## Al2NP (11-20) (P3m1, #156), 6.9 Å thick film
PBE results
CBM depth below vacuum: 3.74 eV

## HfZrS4 (hafnium zirconium sulfide), free-standing 2D crystal
r²SCAN results
CBM depth below vacuum: 5.23 eV

## In2AlAsSb2 (11-20) (P3m1, #156), 4.4 Å thick film
PBE results
CBM depth below vacuum: 3.46 eV

## Mg2AsI (P3m1), (11-20) surface, 6.2 Å film
HSE06@PBE results
CBM depth below vacuum: 3.79 eV